1. baddeleyite-type hafnium oxide, S replacing O, on the O site with 3 Hf neighbours at a mean 2.08 Å, net spin 1 μB at charge +3 and 0 μB at charge +2: r2SCAN (remark: it has rearranged away from the named sites; one charge is never the lowest (negative U); such energies were too low in their lab check) E<sub>em</sub> for electron capture at q = +3 (vertical, if radiative) 3.13 eV
2. beta-silicon nitride (space group P6<sub>3</sub>/m, hexagonal), Ge replacing Si paired with a vacant N site, on the N site with 3 Si neighbours at a mean 1.74 Å, net spin 0 μB at charge -1 and 1 μB at charge -2, in a metastable form at charge -1: DD-r²SCAN (remark: such values missed their lab check) E<sub>em</sub> for electron capture at q = -1 (vertical, if radiative) 0.70 eV, vertical photoionisation energy for electron release from charge state -2 2.78 eV, photon energy of vertical emission on hole capture at charge -2, if radiative 4.17 eV, vertical photoionization energy for hole emission from charge state -1 6.25 eV